Calculations on ZnCdMgO3 (P3m1) (at 15 GPa) with PBEsol yield a cell volume per atom of 11.9 Å³ per atom.
With HSE06, we obtain for Ta3Ag2Au (C2/m) an isotropic aggregate V_P of 4.173 km s⁻¹, a speed of sound (shear waves, polycrystal) of 2.034 km s⁻¹ and a θ_D^el of 263.0 K.
With PBEsol, we obtain for Ta3W5 (Im-3m) a density of states within about 0.2 eV of the Fermi energy of 0.476 states/eV per atom, a Hill-averaged shear modulus G_H of 109.9 GPa, a VRH Young's modulus of 291.6 GPa, an elastic stiffness coefficient c11 of 445.7 GPa, an elastic stiffness coefficient c12 of 198.5 GPa and an elastic stiffness coefficient c44 of 101.6 GPa.
Calculations on AuSi2P3 (Imm2) with r²SCAN yield a heat of formation of -0.18 eV per atom.